First-principles data

Task: estimate the r²SCAN+U result for tetragonal perovskite CrKF3.
Answer: heat of formation -2.87 eV atom⁻¹

Q: What does GGA-PBE give for orthorhombic GeSi2O6 (Fdd2, orthorhombic)?
A: The heat of formation is -2.38 eV atom⁻¹.